At the PBEsol ΔSCF on r²SCAN+rVV10 geometries level, a surface Ti atom (bonded to 5 N, and to O of the adsorbate; 1.1 Å below the adsorbate-free surface's top heavy atom; one of 3 alike) beside reacted CO2 (turned into CHNO2 (with NH from the slab, on Ti)) on NH-terminated TiN(111) (1 ML of NH on the sites of the next N layer) (surface coverage 1.08 nm⁻²) (remark: its lab check passed, but had no case like this; an idealized termination; other products may be lower) shows a core-level Ti 2p3/2 binding-energy shift (relative to the substrate's own line) of 0.07 eV.